First-principles data

O vacancy with 2 Al occupying the place of 2 neighboring Hf in the interfacial region of amorphous HfO$_2$ on amorphous InGa$_3$Zn$_2$O$_8$, 0.2 Å into the amorphous HfO2 from interface 1; r2SCAN meta-GGA (remark: one site in one model; shallow levels aren't counted; a nearby site is lower; a lower state of another sort isn't counted); stable charge across the gap of amorphous InGa3Zn2O8: 0.00 e